Within r2SCAN+D3(BJ), monoclinic ordered In0.5Ga0.5At3 [C2] is found to have a V/N of 41 Å³/atom.
Si2SSe3 [C2] was studied in LDA, where its direction-averaged hole mass mh (harmonic mean) equals 0.817 m_e.
tetragonal InLa2Zn3Al4 [P-4m2] was studied in AM05, where its ΔHf equals -0.4 eV per atom.
Ba2TiSnO6 [Fm-3m] was studied in HISS, where its V/N equals 13 Å³/atom.